Formula & Symmetry & Theory & Result \\
\hline
Cs3SbSe3 & P2_13 & r2SCAN+rVV10 & number of 5p electrons per cesium atom in filled states 6.0; occupied Cs 5p band centre relative to the VBM -8.02 eV; number of 5s electrons per antimony atom in filled states 1.7; occupied Sb 5s band centre relative to the VBM -8.38 eV; number of 5p electrons per antimony atom in filled states 2.8; number of 4p electrons per selenium atom in filled states 5.0 \\
PON & Cc & r2SCAN meta-GGA & electron effective mass mn* (density of states) 0.84 m₀; effective conduction band density of states (300 K) 1.9e+19 cm⁻³; ΔE to next CB 0.45 eV; valence-band hole effective mass 2.6 m₀; valence-band density-of-states effective mass 5.4 m₀; effective density of states in the valence band at 300 K 3.1e+20 cm⁻³ \\
BaRhSi & P4/nmm & r2SCAN+rVV10 & mean atomic volume 28 Å^3/atom \\
IrTa3Hf2 & P6_3/mmc & r2SCAN meta-GGA & number of 5d electrons per hafnium atom in filled states 2.9; mean energy of the filled hafnium 5d states measured from the Fermi level -1.77 eV; number of 5d electrons per tantalum atom in filled states 4.1; mean energy of the filled tantalum 5d states measured from the Fermi level -2.16 eV; number of 5d electrons per iridium atom in filled states 7.8; mean energy of the filled iridium 5d states measured from the Fermi level -3.78 eV \\
Mn3Cu2O8 & C2 & r2SCAN+U & average Bader volume of Cu 10.2 Å^3; average Bader volume of Mn 6.6 Å^3; average Bader volume of O 11.5 Å^3 \\
GaZnF5 & Immm & r2SCAN meta-GGA & hole effective mass along [001] 1.3 m₀; hole eff. mass (a direction) 2.3 m₀; hole mass along the b-axis 4.8 m₀ \\
Sn2MnTi8 & Immm & r2SCAN meta-GGA & computed Eg^SOC 0.00 eV \\
InNiTb & P-62m & r2SCAN meta-GGA & ωp 3.61 eV; rms electron group velocity at EF 3.12 ×10⁵ m/s; resistivity–mean free path product (ρλ) 14.6 ×10⁻¹⁶ Ω m²; ωp,min 3.06 eV; plasma frequency along the direction where it is highest 4.51 eV; resistivity scaling figure of merit ρλ for the best axis 9.11 ×10⁻¹⁶ Ω m² \\
Mo4Sc2Si5 & Ibam & r2SCAN meta-GGA & real part of the relative permittivity at 633 nm 12; ε2 at 633 nm 25 \\
Li2SO4·H2O & P21 & HSE06 hybrid DFT & computed smallest direct gap 7.70 eV; computed Eg^SOC 7.70 eV \\
Bi2RuSc8 & Immm & r2SCAN meta-GGA & average Bader volume of Sc 15.6 Å^3; average Bader volume of Ru 41.0 Å^3; average Bader volume of Bi 42.8 Å^3 \\
In3AuTi12 & P4/mmm & r2SCAN meta-GGA & site-resolved magnetic moment (Au) 0.08 μB \\
AlRh4Sc3 & R-3m & r2SCAN meta-GGA & ρλ along the worst axis 40.5 ×10⁻¹⁶ Ω m² \\
NaTlGaI3 & P21/m & r2SCAN+rVV10 & number of 5p electrons per iodine atom in filled states 5.3; occupied I 5p band centre relative to the VBM -2.31 eV \\
Ga2InPd2 & P-3m1 & r2SCAN meta-GGA & L* value 81; a* -2; b* 2; CIE 1976 a,b chroma 3 \\
UScO4 & P2_1/c & r2SCAN+U & C46 -34.3 GPa \\